Simulation summary

compound & space group & case & functional & remark & result \\
\hline
Cu2CdSnTe2Se2 & C2, no. 5 & temperature: 300 & Boltzmann equation in r²SCAN & without scattering by electrons & r²SCAN-calculated mean κph at room temperature 4.06 W m-1 K-1; worst-direction phonon thermal conductivity kph at room temperature (Boltzmann transport, r2SCAN) 3.79 W m-1 K-1; lattice thermal conductivity anisotropy ratio κ_max/κ_min at room temperature (BTE, r2SCAN) 1.11 \\
La2Pd3Al2 & Cmcm, no. 63 & - & DFT (r2SCAN) & - & volumetric mass density 7.22 g cm⁻³; energy relative to the most stable decomposition products 3 meV/atom; cohesion energy 4.79 eV atom⁻¹; N(EF) 0.52 per eV per atom \\
Hf4CoGa & P4/mcc, no. 124 & - & DFT (r2SCAN) & - & magnetic moment per atom 0.00 μB per atom \\
CaGaO(BO3) & Ccc2, no. 37 & - & DFT (r2SCAN) & - & shear modulus 27 GPa; E-modulus 74 GPa \\
LiAgGa & P6_3/mmc, no. 194 & - & DFT (r2SCAN) & - & V/N 16.4 Å3/atom \\
GeIrS & P21/c & - & DFT (r2SCAN) & - & formation enthalpy -0.54 eV atom⁻¹ \\
Ruddlesden–Popper Sr3V2O7 & I4/mmm, no. 139 & element: V & PBEsol+U+V & - & mean linear-response U 6.60 eV; average intersite interaction V with the ligands from linear-response theory 1.50 eV; d character of the VBM (PBEsol+U+V) 18 % \\
In4SnS8 & R3m, no. 160 & temperature: 600, carriers: holes, doping: 19 & phonons at Γ and the response to a field (r²SCAN+rVV10) & - & static dielectric constant εs (AMSET input) 12.4; effective polar phonon energy 36 meV \\
BaFe2O4 & Cmc2_1, no. 36 & - & DFT (r2SCAN) & - & highest Γ-point phonon frequency without LO–TO splitting 759 1/cm; ratio of strongest-line to total infrared intensity (I_max/I_tot) 23 %; integrated molar absorption coefficient of the strongest IR line 979 km/mol per formula unit; total IR intensity per unit volume 39.29 km/mol per Å³; position of the strongest IR band 611 1/cm \\
Zn2Sn2Sb3As & C2, no. 5 & - & r²SCAN+rVV10, harmonic & - & lowest cell-doubling phonon frequency (r2SCAN, negative if imaginary) 38 1/cm; ω_max(Γ) (r2SCAN, no LO-TO splitting) 228 1/cm; softest optical mode frequency at the Γ point (r2SCAN, negative for an unstable mode) 50 1/cm; average phonon frequency (r2SCAN) 135 1/cm; ZPVE (r²SCAN) 25.2 meV/atom; band-edge frequency ratio f_upper/f_lower of the first phononic bandgap calculated with r2SCAN (1 if no gap exists) 1.05 \\
double perovskite Sr2CuTeO6 & - & - & r²SCAN+U & without scattering by spins & κL along a at room temperature (BTE, r2SCAN+U) 3.11 W m-1 K-1; lattice thermal conductivity along the b axis at room temperature (BTE, r2SCAN+U) 3.11 W m-1 K-1; phonon thermal conductivity in the c direction at room temperature from the BTE with r2SCAN+U force constants 2.45 W m-1 K-1; maximum directional κL at room temperature from the r2SCAN+U phonon Boltzmann transport equation 3.11 W m-1 K-1; average κL at room temperature without isotope scattering (r2SCAN+U, phonon BTE) 2.90 W m-1 K-1 \\
NiPdSi2 & P21/m & - & DFT-PBEsol & - & ω_log 20.0 meV; λ⟨ω²⟩ 192 meV² \\
SrZnOSe & P63mc & temperature: 600, bands: hse06, carriers: holes, doping: 19 & r²SCAN's bands fitted to HSE06's (without spin-orbit coupling) & - & Eg (HSE06) of the input bands 3.26 eV \\
Ca3Nb2O8 & Cmce, no. 64 & - & hybrid DFT (HSE06) & - & formation enthalpy -3.01 eV atom⁻¹ \\
Fe4CoAl & P4/mmm & (101) surface & DFT (r2SCAN) & - & surface energy σ 2.32 J/m2 \\
ThHg6 & P4/mmm, no. 123 & - & r²SCAN, with independent particles & - & Im(ñ) of the film at 193 nm 1.54; film RI at 193 nm 0.91 \\